## In substituting for Ge or Si at the Si/Si₀.₇₅Ge₀.₂₅(001) interface, areal density 1.66 × 10¹⁴ cm⁻²
DFT (r2SCAN) results
remark: the alloy is an ordered stand-in
energy with respect to the main interfacial site when replacing silicon in the first atomic layer of Si₀.₇₅Ge₀.₂₅: 0.05 eV
energy with respect to the main interfacial site when replacing Si in the silicon interior: 0.16 eV

## interstitial hydrogen impurity at the film-substrate interface of GaAs on Ge(110), areal density 1.46 × 10¹⁴ cm⁻²
DFT (r2SCAN) results
remark: another sort of site lies lower
E_rel of an interstitial in bulk Ge vs. the main interface site: 0.13 eV
interfacial interstitial energy relative to the main interface site: 0.00 eV

## Mg in place of Al, Ga or In at the interface of In0.5Al0.5As on In0.5Ga0.5As(001), 1.44×10¹⁴ per cm²
hybrid DFT (HSE06) results
E_rel (Ga site, In₀.₅Ga₀.₅As interior, main interface site = 0): -0.03 eV
ΔE vs. main interface site (Ga site, In₀.₅Ga₀.₅As atomic layer 4): 0.00 eV
energy for Ga-site substitution in the second In₀.₅Ga₀.₅As atomic layer with respect to the main interfacial site: 0.00 eV
E_rel (Al site, In₀.₅Al₀.₅As interior, main interface site = 0): 0.11 eV

## P-for-Si substitution at the interface of an Ti(0001) film on 4H-SiC(0001), areal density 3.05 × 10¹⁴ cm⁻²
hybrid DFT (HSE06) results
remark: a lone dopant may differ; an idealized interface; the same calculation in r2SCAN failed its lab check on Si and Ge
relative energy of the dopant on a bulk-like Si site in 4H-SiC, referenced to the main interface site: 1.59 eV
relative energy of the substitutional impurity on the Si site in the third atomic layer of 4H-SiC, referenced to the main interface site: 0.89 eV
E(Si site, 1st atomic layer of 4H-SiC) − E(main interface site): 0.00 eV

## interfacial Pt occupying the Ti site in the C54-TiSi₂(311)/Si(111) contact, areal density 1.3 × 10¹⁴ cm⁻²
hybrid DFT (HSE06) results
remark: another sort of site lies lower; the contact is strongly strained; an idealized interface; the same calculation in r2SCAN failed its lab check
energy change on moving the impurity from the main interface site to a substitutional site in the first silicon atomic layer: -0.85 eV
total-energy difference for the dopant on an Ti site in the first atomic plane of C54-phase TiSi₂, referenced to the main interface site: 0.00 eV
substitutional impurity energy on the Ti site in bulk C54-TiSi₂, relative to the main interface site: 1.49 eV

## interfacial aluminum impurity on silicon lattice sites, CoSi₂(110) on Si(110), areal density 1.59 × 10¹⁴ cm⁻²
DFT (r2SCAN) results
remark: the contact is strongly strained; an idealized interface; this method failed its lab check
energy with respect to the main interfacial site when replacing Si in the silicon interior: 1.24 eV
substitutional impurity energy in the fifth atomic plane of silicon, referenced to the principal interfacial site: 1.12 eV
substitutional impurity energy in the third atomic plane of silicon, referenced to the principal interface site: 0.94 eV
energy change on moving the impurity from the main interface site to a substitutional site in the first silicon atomic layer: 0.32 eV
energy with respect to the main interfacial site when replacing silicon in the first atomic layer of CoSi₂: 0.00 eV
energy for Si-site substitution in the second CoSi₂ atomic layer with respect to the main interfacial site: 0.13 eV

## interstitial Cu at the Ge/Si(001) interface, areal density 1.69 × 10¹⁴ cm⁻²
hybrid DFT (HSE06) results
remark: another sort of site lies lower
E_rel of an interstitial in bulk Si vs. the main interface site: -0.03 eV
interfacial interstitial energy relative to the main interface site: 0.00 eV
energy at the substitutional site in the second Ge atomic layer relative to the main interface site: -0.16 eV
E_rel of an interstitial in bulk Ge vs. the main interface site: 0.38 eV

## N in place of Si at the interface of WSi2(110) on Si(001), 1.12×10¹⁴ per cm²
DFT (r2SCAN) results
remark: another sort of site lies lower; an idealized interface; this method failed its lab check
energy change on moving the impurity from the main interface site to a substitutional site in the first silicon atomic layer: 0.00 eV
energy with respect to the main interfacial site when replacing silicon in the first atomic layer of WSi₂: 0.19 eV
interstitial site energy in the bulk-like region of WSi₂, referenced to the main interfacial site: 2.97 eV
E_rel (Si site, WSi₂ interior, main interface site = 0): 3.29 eV
E_rel (W site, WSi₂ interior, main interface site = 0): 2.98 eV

## C in place of Si at the interface of NiSi(001) on Si(001), 1.12×10¹⁴ per cm²
DFT (r2SCAN) results
remark: another sort of site lies lower; the contact is strongly strained; an idealized interface; this method failed its lab check
energy with respect to the main interfacial site when replacing Si in the silicon interior: 0.95 eV
E(Si site, 7th Si atomic layer) − E(main interface site): 0.86 eV
substitutional impurity energy in the third atomic plane of silicon, referenced to the principal interface site: 0.47 eV
energy at the substitutional site in the second Si atomic layer relative to the main interface site: 0.00 eV
energy change on moving the impurity from the main interface site to a substitutional site in the first silicon atomic layer: 0.18 eV
E_rel (Ni site, NiSi interior, main interface site = 0): 1.76 eV

## Bi in place of As or P at the interface of In0.5Ga0.5P on GaAs(001), 1.56×10¹⁴ per cm²
hybrid DFT (HSE06) results
E_rel (As site, GaAs interior, main interface site = 0): 0.00 eV
solute energy measured from the principal interface site (substitutional for As, third GaAs atomic plane): 0.00 eV
energy with respect to the main interfacial site when replacing arsenic in the first atomic layer of GaAs: 0.05 eV
E_rel (P site, In₀.₅Ga₀.₅P interior, main interface site = 0): 0.14 eV

## oxygen on an interstitial interface site of an Er₃Si₅(11-21) film on Si(001), areal density 1.69 × 10¹⁴ cm⁻²
DFT (r2SCAN) results
remark: an idealized interface; this method failed its lab check
E_rel of an interstitial in bulk Si vs. the main interface site: 1.87 eV
interfacial interstitial energy relative to the main interface site: 0.00 eV
interstitial site energy in the bulk-like region of Er₃Si₅, referenced to the main interfacial site: 0.85 eV

## oxygen substituting for arsenic at the Pt(001)/GaAs(001) interface, areal density 1.56 × 10¹⁴ cm⁻²
hybrid DFT (HSE06) results
remark: a lone dopant may differ; an idealized interface; the same calculation in r2SCAN failed its lab check on Si and Ge
E_rel (As site, GaAs interior, main interface site = 0): 1.63 eV
ΔE vs. main interface site (As site, GaAs atomic layer 4): 0.74 eV
energy for As-site substitution in the second GaAs atomic layer with respect to the main interfacial site: 0.00 eV

## N_Si at the NiSi(212)/Si(001) interface, areal density 1.69 × 10¹⁴ cm⁻²
DFT (r2SCAN) results
remark: another sort of site lies lower; the contact is strongly strained; an idealized interface; this method failed its lab check
energy change on moving the impurity from the main interface site to a substitutional site in the first silicon atomic layer: 0.42 eV
E_rel (Si site, NiSi interior, main interface site = 0): 2.90 eV
E_rel (Ni site, NiSi interior, main interface site = 0): 0.48 eV

## interstitial H at the Pd(001)/GaN(0001) interface, areal density 1.42 × 10¹⁴ cm⁻²
hybrid DFT (HSE06) results
remark: a lone dopant may differ; an idealized interface; the same calculation in r2SCAN failed its lab check on Si and Ge
interstitial site energy in the bulk-like region of GaN, referenced to the main interfacial site: 2.64 eV
interfacial interstitial energy relative to the main interface site: 0.00 eV
E_rel of an interstitial in bulk Pd vs. the main interface site: 0.09 eV

## Ge incorporated on Al or Ga sites at the Al₀.₅Ga₀.₅As/GaAs(001) heterojunction interface, areal density 1.56 × 10¹⁴ cm⁻²
hybrid DFT (HSE06) results
E_rel (Ga site, GaAs interior, main interface site = 0): 0.04 eV
energy for Ga-site substitution in the second GaAs atomic layer with respect to the main interfacial site: 0.06 eV
energy with respect to the main interfacial site when replacing gallium in the first atomic layer of Al₀.₅Ga₀.₅As: 0.00 eV
E_rel (Ga site, Al₀.₅Ga₀.₅As interior, main interface site = 0): -0.02 eV

## Sb_Ge at the GaAs/Ge(001) heterointerface, areal density 1.55 × 10¹⁴ cm⁻²
hybrid DFT (HSE06) results
energy with respect to the main interfacial site when replacing Ge in the germanium interior: 0.09 eV
substitutional impurity energy in the third atomic plane of germanium, referenced to the principal interface site: 0.04 eV
energy at the substitutional site in the second Ge atomic layer relative to the main interface site: 0.00 eV

## substitutional Bi on Ge or Si sites at the Si₀.₇₅Ge₀.₂₅/Si(001) interface, areal density 1.69 × 10¹⁴ cm⁻²
DFT (r2SCAN) results
remark: the alloy is an ordered stand-in
energy for Ge-site substitution in the second Si₀.₇₅Ge₀.₂₅ atomic layer with respect to the main interfacial site: 0.00 eV
E_rel (Si site, Si₀.₇₅Ge₀.₂₅ interior, main interface site = 0): 0.03 eV
E_rel (Ge site, Si₀.₇₅Ge₀.₂₅ interior, main interface site = 0): 0.00 eV

## Al_Si at the ScSi(010)/Si(001) interface, areal density 1.69 × 10¹⁴ cm⁻²
DFT (r2SCAN) results
remark: a nearly equal site gives another shift; a lone dopant may differ; an idealized interface; this method failed its lab check
E_rel (Si site, ScSi interior, main interface site = 0): 0.95 eV

## Al_Ge at the TiGe₂(010)/Ge(001) interface, areal density 1.24 × 10¹⁴ cm⁻²
DFT (r2SCAN) results
remark: the contact is strongly strained; an idealized interface; this method failed its lab check
E_rel (Ge site, TiGe₂ interior, main interface site = 0): 0.06 eV

## substitutional N at the SiO₂/Si(001) interface, Si site, graded interface model, areal density 1.69 × 10¹⁴ cm⁻²
DFT (r2SCAN) results
remark: another sort of site lies lower; a nearly equal site gives another shift; energies inside the insulator are largely the cost of charging the slab; an idealized interface; this method failed its lab check
relative defect energy of X_O in the interface, referred to the main interface site: -0.70 eV
E_rel (O site, SiO₂ interior, main interface site = 0): 0.36 eV
E_rel (Si site, SiO₂ interior, main interface site = 0): 12.60 eV

## type-A NiSi₂ contact on Si(111), NiSi₂(111)∥Si(111), with Sb dopant atoms on interfacial Si sites, areal density 1.95 × 10¹⁴ cm⁻²
DFT (r2SCAN) results
remark: a nearly equal site gives another shift; a lone dopant may differ; an idealized interface; this method failed its lab check
energy with respect to the main interfacial site when replacing Si in the silicon interior: 0.56 eV
energy for Si-site substitution in the sixth atomic plane of Si with respect to the main interfacial site: 0.48 eV
substitutional impurity energy in the third atomic plane of silicon, referenced to the principal interface site: 0.33 eV
energy at the substitutional site in the second Si atomic layer relative to the main interface site: 0.10 eV
energy change on moving the impurity from the main interface site to a substitutional site in the first silicon atomic layer: 0.09 eV
energy with respect to the main interfacial site when replacing silicon in the first atomic layer of NiSi₂: 0.00 eV

## phosphorus substituting for silicon at the Al(001)/Si(001) interface, areal density 1.69 × 10¹⁴ cm⁻²
hybrid DFT (HSE06) results
remark: the contact is strongly strained; a lone dopant may differ; an idealized interface; the same calculation in r2SCAN failed its lab check
energy with respect to the main interfacial site when replacing Si in the silicon interior: 1.57 eV
substitutional impurity energy in the third atomic plane of silicon, referenced to the principal interface site: 0.85 eV
energy change on moving the impurity from the main interface site to a substitutional site in the first silicon atomic layer: 0.00 eV

## Te incorporated on As or P sites at the In₀.₅Al₀.₅As/InP(001) heterojunction interface, areal density 1.43 × 10¹⁴ cm⁻²
DFT (r2SCAN) results
E_rel (P site, InP interior, main interface site = 0): 0.00 eV
ΔE (replacing P in InP atomic layer 6, with respect to the main interface site): 0.00 eV
ΔE vs. main interface site (P site, InP atomic layer 4): 0.00 eV
energy for P-site substitution in the second InP atomic layer with respect to the main interfacial site: 0.00 eV
energy with respect to the main interfacial site when replacing arsenic in the first atomic layer of In₀.₅Al₀.₅As: 0.05 eV
E_rel (As site, In₀.₅Al₀.₅As interior, main interface site = 0): 0.11 eV

## interstitial hydrogen impurity at the film-substrate interface of GeO₂ on Ge(001), areal density 1.55 × 10¹⁴ cm⁻²
hybrid DFT (HSE06) results
remark: a nearly equal site gives another shift; energies inside the insulator are largely the cost of charging the slab; an idealized interface; this method failed its lab check
E_rel of an interstitial in bulk Ge vs. the main interface site: 1.09 eV
interfacial interstitial energy relative to the main interface site: 0.00 eV

## Co substituting for Pt at the PtSi(110)/Si(111) interface, areal density 1.3 × 10¹⁴ cm⁻²
hybrid DFT (HSE06) results
remark: an idealized interface; the same calculation in r2SCAN failed its lab check
energy for Pt-site substitution in the second PtSi atomic layer with respect to the main interfacial site: 0.00 eV
E_rel (Pt site, PtSi interior, main interface site = 0): -0.36 eV

## In in place of Si at the interface of SiO2 on Si(001), model with a dimer, 1.69×10¹⁴ per cm²
DFT (r2SCAN) results
remark: a nearly equal site gives another shift; energies inside the insulator are largely the cost of charging the slab; an idealized interface; this method failed its lab check
interstitial site energy in the bulk-like region of SiO₂, referenced to the main interfacial site: 1.02 eV

## Mn in place of Al, Ga or In at the interface of In0.5Al0.5As on In0.5Ga0.5As(001), 1.44×10¹⁴ per cm²
hybrid DFT (HSE06) results
E_rel (Ga site, In₀.₅Ga₀.₅As interior, main interface site = 0): -0.02 eV
ΔE vs. main interface site (Ga site, In₀.₅Ga₀.₅As atomic layer 4): 0.00 eV
energy for Ga-site substitution in the second In₀.₅Ga₀.₅As atomic layer with respect to the main interfacial site: 0.00 eV
E_rel (Al site, In₀.₅Al₀.₅As interior, main interface site = 0): 0.07 eV

## In_Si at the NiSi(010)/Si(001) interface, areal density 1.69 × 10¹⁴ cm⁻²
DFT (r2SCAN) results
remark: an idealized interface; this method failed its lab check
E_rel (Si site, NiSi interior, main interface site = 0): 0.56 eV

## Bi incorporated on Ge or Si sites at the SiO₂/Si₀.₇₅Ge₀.₂₅(001) heterojunction interface, areal density 1.66 × 10¹⁴ cm⁻²
DFT (r2SCAN) results
remark: energies inside the insulator are largely the cost of charging the slab; an idealized interface; this method failed its lab check
E_rel (Si site, SiO₂ interior, main interface site = 0): 5.64 eV
E_rel (O site, SiO₂ interior, main interface site = 0): 0.49 eV

## interstitial lithium impurity at the film-substrate interface of Si₀.₅Ge₀.₅ on Ge(001), areal density 1.55 × 10¹⁴ cm⁻²
hybrid DFT (HSE06) results
remark: the alloy is an ordered stand-in
E_rel of an interstitial in bulk Ge vs. the main interface site: 0.06 eV
interfacial interstitial energy relative to the main interface site: 0.00 eV
interstitial site energy in the bulk-like region of Si₀.₅Ge₀.₅, referenced to the main interfacial site: -0.10 eV

## Co substituting for W at the WSi₂(110)/Si(001) interface, areal density 1.12 × 10¹⁴ cm⁻²
DFT (r2SCAN) results
remark: another sort of site lies lower; an idealized interface; this method failed its lab check
E_rel of an interstitial in bulk Si vs. the main interface site: 2.30 eV
interfacial interstitial energy relative to the main interface site: -0.37 eV
energy for W-site substitution in the second WSi₂ atomic layer with respect to the main interfacial site: 0.00 eV
E_rel (W site, WSi₂ interior, main interface site = 0): 1.41 eV

## N in place of Ge or Si at the interface of Ti5Si3(0001) on Si0.5Ge0.5(111), 1.88×10¹⁴ per cm²
hybrid DFT (HSE06) results
remark: another sort of site lies lower; the contact is strongly strained; a lone dopant may differ; an idealized interface; the same calculation in r2SCAN failed its lab check
E_rel (Si site, Si₀.₅Ge₀.₅ interior, main interface site = 0): 4.28 eV
solute energy measured from the principal interface site (substitutional for Si, third Si₀.₅Ge₀.₅ atomic plane): 3.07 eV
energy for Si-site substitution in the second Ti₅Si₃ atomic layer with respect to the main interfacial site: 0.00 eV
E_rel (Si site, Ti₅Si₃ interior, main interface site = 0): 3.60 eV